Within DFT-r2SCAN, NbAl3 in I4/mmm (D022 structure, in hydrostatic tension) is found to have a mean stress σ_m in hydrostatic tension at 12% mean normal strain of 22.7 GPa, a mean stress σ_m in hydrostatic tension at 14% mean normal strain of 23.3 GPa, a mean stress σ_m in hydrostatic tension at 16% mean normal strain of 23.4 GPa, a mean stress σ_m in hydrostatic tension at 18% mean normal strain of 23.1 GPa and a mean stress σ_m in hydrostatic tension at 20% mean normal strain of 22.5 GPa.